Compound & Space group & Case & Theory & Remark & Surface energy σ [J/m²] \\
\hline
Pd8In & I4/mmm & (110) surface, 17.6 Å film & BEEF-vdW & doubtful: it includes the strain energy of another functional's geometry & 1.42 \\
triclinic Au3Ag2In2 (001) surface & P-1 & 13.2-Å-thick slab & MS-B86bl & doubtful: it includes the strain energy of another functional's geometry & 0.71 \\